- an O vacancy with added Se near the interface of amorphous SiO2 on amorphous InGaZnO4, 1.3 Å into the amorphous InGaZnO4 from interface 1: HISS (remark: one site in one model; a metastable level in HSE06; the glass itself may hold the carrier; includes a wider rearrangement of the stack; an unsure charge correction; the same calculation in HSE06 missed its lab check) Fermi level above the amorphous InGaZnO4 VBM at which charge states +4 and +3 have equal formation energy 3.17 eV